Calculated properties

antipolar o-Hf0.5Zr0.5O2 (Pbca) with Si substituted at 6.25% of the cation sites, clamped to the polar phase's (001) plane at 0% biaxial strain, in its own lowest orientation, one quasi-random Hf15Zr15Si2O64 cell by GGA-PBEsol (remark: not checked against measurements; the monoclinic phase is strongly distorted) -> energy relative to the monoclinic film 64.5 meV per formula unit
Pca2₁ ZrO2 with 6.25% Ge on the cation sites, clamped to the polar phase's (001) plane at +3% biaxial strain, in its own lowest orientation, one quasi-random Zr30Ge2O64 cell by HSE06 on r2SCAN+rVV10 geometries (remark: not checked against measurements) -> energy relative to the monoclinic film 75.4 meV per formula unit
polar orthorhombic (Pca21) ZrO2 with Al on 6.25% of the cation sites and compensating vacancies on 1.56% of the O sites, clamped to the polar phase's (001) plane at +3% biaxial strain, in its own lowest orientation, one quasi-random Zr30Al2O63 cell by GGA-PBEsol (remark: not checked against measurements) -> energy relative to the monoclinic film 82.7 meV per formula unit
antipolar orthorhombic (Pbca) ZrO2 with Si on 6.25% of the cation sites, clamped to the polar phase's (001) plane at +3% biaxial strain, in its own lowest orientation, one quasi-random Zr30Si2O64 cell by r²SCAN (remark: not checked against measurements) -> energy relative to the monoclinic film 132.2 meV per formula unit